DFT results

Crystal, System, Theory, Remark, Reaction energy ΔE for taking up the ligand [eV]
ScF3(100) surface at a six-coordinate site, "reaction Sc* + F* + CH3OH(g) → Sc(OCH3)* + HF(g) at a top Sc atom (originally bonded to 6 F), 1.62 nm² cell", HSE06-D3(BJ)//r2SCAN+rVV10, not checked against measurements, 0.40
fluorinated m-HfO2(-111) with 18.3 F/nm², "reaction Hf* + F* + H(Me2amd)(g) → Hf(Me2amd)* + HF(g) (Me2amd = N,N'-dimethylacetamidinate) at a top Hf atom (originally bonded to 6 F; already out on the surface, 6.3 Å from its lattice site), in a rebuilt form of the surface, 1.31 nm² cell", ωB97M-V//r2SCAN+rVV10, "not checked against measurements; the surface has many rebuilt forms, and lower ones may exist; the surface is metastable, as it has a lower form", -0.02
clean MgO(100) slab, "reaction MgCl2(NMe3)* + NMe3(g) → MgCl2(NMe3)2* at a top Mg atom (originally bonded to 5 O), 1.41 nm² cell", RPBE//r2SCAN+rVV10, not checked against measurements; a state may be metastable, 0.36
Cl-covered GaN(0001) having three Cl atoms for each four uppermost Ga, "reaction Ga* + Cl* + H2O(g) → Ga(OH)* + HCl(g) at a top Ga atom (originally bonded to 3 N and 2 Cl), 1.05 nm² cell", r2SCAN+rVV10, not checked against measurements; the polar slab has an unscreened field, 0.12